| crystal | space group | case | functional | remark | result |
|---|---|---|---|---|---|
| NbZrO4F | P2221, no. 17 | electron carriers | HSE06 with spin–orbit coupling | - | thermoelectric power (TEP) at 900 K with doping of 1e+18 per cubic centimetre -796 uV/K; thermoelectric power (TEP) at 900 K with doping of 1e+19 per cubic centimetre -597 uV/K; thermoelectric power (TEP) at 900 K with doping of 1e+20 per cubic centimetre -400 uV/K; thermoelectric power (TEP) at 900 K with doping of 1e+21 per cubic centimetre -208 uV/K |
| cadmium zinc oxide (Cd4ZnO5) | I4, no. 79 | holes in the valence band | r²SCAN with spin–orbit coupling | The undoped crystal's own electrons and holes change the coefficient by 10 μV/K or more up to 10¹⁹ per cm³ at 300 K, up to 10²⁰ at 600 K and up to 10²⁰ at 900 K, and the second set's often at heavier doping and lower temperature too. Those values, of which some even have their sign reversed, hang on the gap, and on giving electrons and holes the same relaxation time. r2SCAN usually makes a gap too narrow. HSE06 gives these bands a gap of 1.05 eV | thermoelectric power (TEP) at 900 K with doping of 1e+18 per cubic centimetre -63 uV/K; thermoelectric power (TEP) at 900 K with doping of 1e+19 per cubic centimetre -42 uV/K; thermoelectric power (TEP) at 900 K with doping of 1e+20 per cubic centimetre 200 uV/K; thermoelectric power (TEP) at 900 K with doping of 1e+21 per cubic centimetre 266 uV/K |
| ScB3O6 | C2, no. 5 | holes in the valence band | r²SCAN with spin–orbit coupling | - | thermoelectric power (TEP) at 900 K with doping of 1e+18 per cubic centimetre 746 uV/K; thermoelectric power (TEP) at 900 K with doping of 1e+19 per cubic centimetre 547 uV/K; thermoelectric power (TEP) at 900 K with doping of 1e+20 per cubic centimetre 350 uV/K; thermoelectric power (TEP) at 900 K with doping of 1e+21 per cubic centimetre 159 uV/K |
| AlInCu2Se2S2 | C2, no. 5 | electron carriers | HSE06 with spin–orbit coupling | - | thermoelectric power (TEP) at 900 K with doping of 1e+18 per cubic centimetre -423 uV/K; thermoelectric power (TEP) at 900 K with doping of 1e+19 per cubic centimetre -232 uV/K; thermoelectric power (TEP) at 900 K with doping of 1e+20 per cubic centimetre -88 uV/K |
| SrTi4P6O24 | R-3, no. 148 | holes in the valence band | HSE06 with spin–orbit coupling | The holes are so heavy that they may hop rather than move in bands, which the calculation assumes | thermoelectric power (TEP) at 900 K with doping of 1e+18 per cubic centimetre 840 uV/K; thermoelectric power (TEP) at 900 K with doping of 1e+19 per cubic centimetre 641 uV/K; thermoelectric power (TEP) at 900 K with doping of 1e+20 per cubic centimetre 443 uV/K; thermoelectric power (TEP) at 900 K with doping of 1e+21 per cubic centimetre 243 uV/K |
| potassium gold phosphide (K2AuP) | Cmcm, no. 63 | holes in the valence band | HSE06 with spin–orbit coupling | - | thermoelectric power (TEP) at 900 K with doping of 1e+18 per cubic centimetre 770 uV/K; thermoelectric power (TEP) at 900 K with doping of 1e+19 per cubic centimetre 581 uV/K; thermoelectric power (TEP) at 900 K with doping of 1e+20 per cubic centimetre 383 uV/K; thermoelectric power (TEP) at 900 K with doping of 1e+21 per cubic centimetre 189 uV/K |
| Hf3O3N2 | Cmc21, no. 36 | holes in the valence band | r²SCAN with spin–orbit coupling | - | thermoelectric power (TEP) at 900 K with doping of 1e+18 per cubic centimetre 806 uV/K; thermoelectric power (TEP) at 900 K with doping of 1e+19 per cubic centimetre 608 uV/K; thermoelectric power (TEP) at 900 K with doping of 1e+20 per cubic centimetre 409 uV/K; thermoelectric power (TEP) at 900 K with doping of 1e+21 per cubic centimetre 211 uV/K |
| cadmium zinc oxide (CdZn4O5) | I-4m2, no. 119 | holes in the valence band | r²SCAN with spin–orbit coupling | The undoped crystal's own electrons and holes change the coefficient by 10 μV/K or more up to 10¹⁸ per cm³ at 600 K and up to 10¹⁹ at 900 K, and the second set's often at heavier doping and lower temperature too. Those values, of which some even have their sign reversed, hang on the gap, and on giving electrons and holes the same relaxation time. r2SCAN usually makes a gap too narrow. HSE06 gives these bands a gap of 1.88 eV | thermoelectric power (TEP) at 900 K with doping of 1e+18 per cubic centimetre -237 uV/K; thermoelectric power (TEP) at 900 K with doping of 1e+19 per cubic centimetre 478 uV/K; thermoelectric power (TEP) at 900 K with doping of 1e+20 per cubic centimetre 418 uV/K; thermoelectric power (TEP) at 900 K with doping of 1e+21 per cubic centimetre 227 uV/K |
| Cu2ZnSnSe3S | P1 | electrons | r²SCAN with spin–orbit coupling | The undoped crystal's own electrons and holes change the coefficient by 10 μV/K or more up to 10¹⁸ per cm³ at 600 K and up to 10¹⁹ at 900 K, and the second set's often at heavier doping and lower temperature too. Those values hang on the gap, and on giving electrons and holes the same relaxation time. r2SCAN usually makes a gap too narrow. HSE06 gives these bands a gap of 0.86 eV | thermoelectric power (TEP) at 900 K with doping of 1e+18 per cubic centimetre -94 uV/K; thermoelectric power (TEP) at 900 K with doping of 1e+19 per cubic centimetre -139 uV/K; thermoelectric power (TEP) at 900 K with doping of 1e+20 per cubic centimetre -147 uV/K |
| Na2N2H18B12 | P-3m1, no. 164 | holes in the valence band | r²SCAN with spin–orbit coupling | The holes are so heavy that they may hop rather than move in bands, which the calculation assumes | thermoelectric power (TEP) at 900 K with doping of 1e+18 per cubic centimetre 879 uV/K; thermoelectric power (TEP) at 900 K with doping of 1e+19 per cubic centimetre 681 uV/K; thermoelectric power (TEP) at 900 K with doping of 1e+20 per cubic centimetre 482 uV/K; thermoelectric power (TEP) at 900 K with doping of 1e+21 per cubic centimetre 283 uV/K |
| lithium tin sulfide (Li2SnS3) | C2/c, no. 15 | electron carriers | r²SCAN with spin–orbit coupling | - | thermoelectric power (TEP) at 900 K with doping of 1e+18 per cubic centimetre -702 uV/K; thermoelectric power (TEP) at 900 K with doping of 1e+19 per cubic centimetre -504 uV/K; thermoelectric power (TEP) at 900 K with doping of 1e+20 per cubic centimetre -309 uV/K; thermoelectric power (TEP) at 900 K with doping of 1e+21 per cubic centimetre -128 uV/K |
| barium strontium oxide (Ba5SrO6) | C2/m, no. 12 | electron carriers | r²SCAN with spin–orbit coupling | - | thermoelectric power (TEP) at 900 K with doping of 1e+18 per cubic centimetre -657 uV/K; thermoelectric power (TEP) at 900 K with doping of 1e+19 per cubic centimetre -459 uV/K; thermoelectric power (TEP) at 900 K with doping of 1e+20 per cubic centimetre -264 uV/K; thermoelectric power (TEP) at 900 K with doping of 1e+21 per cubic centimetre -93 uV/K |